First-principles data

* amorphous SiO2 with a surface OH density of 4.1 nm⁻², etch step (*O)2SiCl2 + HCl(g) + H2O(g) → (*O)SiCl3 + *OH + H2O(g) (HCl breaking the Si-O back bond, with H2O as the proton's relay; once the site has reacted with 1 HCl), central Si with r(Si–O) = 1.60, 1.61 Å and r(Si–Cl) = 2.02, 2.04 Å before reaction, scissile bond 1.61 Å, A_cell = 1.45 nm²: HSE06-D3(BJ)//r2SCAN+rVV10 with a CCSD(T) cluster correction (remark: not checked against measurements; a proton is already shared or passed in the adsorbed state; one patch of a glass that a learned potential made; one site of one small amorphous model; the surface is metastable, as it has a lower form) E(slab with both reactants co-adsorbed) − E(slab) − ΣE(isolated molecules) -0.99 eV
* pristine Ru(0001), band of the symmetric C-H stretch of CH2 bonded to C and three Ru (one mode per cell) at the reacting site before the step Et* → CH2=CH2* + H* (earlier: Et is adsorbed alone), cell covering 1.0 square nanometres: rev-vdW-DF2 d_avg of the bonds involved in the stretching mode 1.161 angstrom